## first transition state in the aqueous cleavage of the Si-H bond of Si(GeH3)2(OH)-H (a cluster model of SiGe) by HF, 3 further explicit waters, etchant at 1 mol/L, associative path; at this point: Si-F forms and 2 H transfers
ωB97M-V/SMD//B3LYP-D4 results
Si-H Wiberg bond order (bond to the leaving group): 0.91
intrinsic atomic orbital charge on the central Si: 0.80 e
intrinsic atomic orbital charge on the leaving H: -0.17 e
Si-F Wiberg bond order (forming bond): 0.28